RbPb2LaBr8 (P2/m, no. 10); HSE06; theoretical bandgap 3.82 eV
ScZrAl2 (Cmmm, no. 65); r2SCAN; bare plasma frequency ωpl 3.85 eV; rms electron group velocity at EF 4.16 ×10⁵ m/s; bulk resistivity × electron mean free path 14.8 ×10⁻¹⁶ Ω m²; lowest plasma frequency ωp 3.73 eV; largest intraband plasma frequency 4.04 eV; electrical resistivity times electron mean free path (ρ·λ) for transport along the best axis 14.3 ×10⁻¹⁶ Ω m²
CsBiVCl6 (P312, no. 149); r²SCAN+U+rVV10; VBM-referenced center of mass of the occupied V 3d partial DOS -0.90 eV; Cl 3p electron count per atom (filled states) 5.5; VBM-referenced center of mass of the occupied Cl 3p partial DOS -3.54 eV
InGeF5 (Immm, no. 71); HSE06; theoretical smallest direct band-gap energy Eg,dir 5.18 eV; theoretical band gap in the presence of spin-orbit coupling 4.04 eV
KCuO2 (Cmcm, no. 63); r2SCAN; Pugh's ductility index (B/G) 2.13; compressional wave velocity 4.53 km s⁻¹; speed of sound (transverse waves) 2.43 km s⁻¹; Debye-averaged speed of sound 2.72 km s⁻¹; T_Debye 313 K; theoretical minimum κL 0.78 W/mK
YPd2Zn3 (P6/mmm); r2SCAN; bare plasma frequency ωpl 6.16 eV; rms electron group velocity at EF 7.02 ×10⁵ m/s; bulk resistivity × electron mean free path 9.98 ×10⁻¹⁶ Ω m²; lowest plasma frequency ωp 5.60 eV; largest intraband plasma frequency 7.17 eV; electrical resistivity times electron mean free path (ρ·λ) for transport along the best axis 8.01 ×10⁻¹⁶ Ω m²
C15H12N2OS (P-1, no. 2); r²SCAN+rVV10; electron m* at 3° relative to the a axis 2.1 m0; electron effective mass me* at 10° to [01−1] 25 m0
SrIr2In2 (P21/m, no. 11), 193Ir Mössbauer spectroscopy; r2SCAN; mean isomer shift δ with respect to metallic iridium 0.68 mm/s